DFT results

| Crystal | Space group | System | Theory | Result |
|---|---|---|---|---|
| tantalum monohydride (TaH) | P6<sub>3</sub>mc | element: H | PET-OMat, harmonic (on a structure that the potential relaxed and DFT didn't) | minimum optical mode frequency at Γ from a machine-learning force field (MLFF, imaginary modes negative) 53 cm^-1; MLIP highest zone-center phonon frequency without the non-analytical correction 1511 cm^-1; lowest phonon frequency at cell-doubling wavevectors from a machine-learning potential (negative if imaginary) 40 cm^-1; imaginary soft-mode frequency from an ML potential (most negative value, 0 if none) 0 cm^-1; phonon ω<sub>max</sub> (MLIP) 1535 cm^-1; ⟨ω<sub>ph</sub>⟩ (ML potential) 748 cm^-1 |
| LaMgAu3In3 | Pmm2 | element: La | a learned potential, harmonic, on a structure that the potential relaxed and DFT didn't | minimum optical mode frequency at Γ from a machine-learning force field (MLFF, imaginary modes negative) 41 cm^-1; MLIP highest zone-center phonon frequency without the non-analytical correction 252 cm^-1; lowest phonon frequency at cell-doubling wavevectors from a machine-learning potential (negative if imaginary) 25 cm^-1; imaginary soft-mode frequency from an ML potential (most negative value, 0 if none) 0 cm^-1; phonon ω<sub>max</sub> (MLIP) 256 cm^-1; ⟨ω<sub>ph</sub>⟩ (ML potential) 114 cm^-1 |
| Ru<sub>2</sub>TaGe | C2/m | - | a learned potential, harmonic, on a structure that the potential relaxed and DFT didn't | minimum optical mode frequency at Γ from a machine-learning force field (MLFF, imaginary modes negative) 78 cm^-1; MLIP highest zone-center phonon frequency without the non-analytical correction 280 cm^-1; lowest phonon frequency at cell-doubling wavevectors from a machine-learning potential (negative if imaginary) 48 cm^-1; imaginary soft-mode frequency from an ML potential (most negative value, 0 if none) 0 cm^-1; phonon ω<sub>max</sub> (MLIP) 293 cm^-1; ⟨ω<sub>ph</sub>⟩ (ML potential) 165 cm^-1 |
| Rb<sub>2</sub>KCuSi<sub>4</sub> | Ama2 | - | a learned potential, harmonic, on a structure that the potential relaxed and DFT didn't | minimum optical mode frequency at Γ from a machine-learning force field (MLFF, imaginary modes negative) 22 cm^-1; MLIP highest zone-center phonon frequency without the non-analytical correction 492 cm^-1; lowest phonon frequency at cell-doubling wavevectors from a machine-learning potential (negative if imaginary) -29 cm^-1; imaginary soft-mode frequency from an ML potential (most negative value, 0 if none) -29 cm^-1; phonon ω<sub>max</sub> (MLIP) 493 cm^-1 |